Crystal  Theory  Remark  Result
AlGaAs2 (100) (P-4m2) [zincblende (110)] grown on BaZrO3 (100) (Pm-3m)  r2SCAN+rVV10  -  work of separation 1.03 J/m²; shortest distance across 1.79 Å; interface dipole 1.92 eV
YSi2 (103) (I41/amd) grown on Ti3Al (10-10) (P63/mmc)  r2SCAN+rVV10  -  work of separation 2.88 J/m²; shortest distance across 2.38 Å; contact potential 0.07 eV
Fm-3m VN(100) on I4/m Ti5Se4(110)  r2SCAN+rVV10  -  work of separation 1.09 J/m²; shortest distance across 2.06 Å; contact potential 0.17 eV
LaGa2 (10-11) (P6/mmm) grown on PtSb (10-10) (P63/mmc)  r2SCAN+rVV10  -  work of separation 1.79 J/m²; shortest distance across 2.57 Å; contact potential -1.01 eV
Tc (0001) (P63/mmc) grown on Nb4AlC3 (0001) (P63/mmc)  r2SCAN+rVV10  -  work of separation 4.95 J/m²; shortest distance across 2.63 Å; contact potential 0.19 eV
AcH2 (110) (Fm-3m) grown on ZnSe (110) (F-43m)  r2SCAN+rVV10  this method failed a lab check: work of separation  work of separation 1.11 J/m²
P21/c CaTiSiO5(100) on P63mc CdS(10-10)  r2SCAN+rVV10  -  work of separation 0.53 J/m²; shortest distance across 2.28 Å; interface dipole -0.78 eV
Mg2NF (001) (I41/amd) grown on Ca4As2O (001) (I4/mmm)  r2SCAN+rVV10  -  work of separation 0.79 J/m²; shortest distance across 2.31 Å; interface dipole -0.50 eV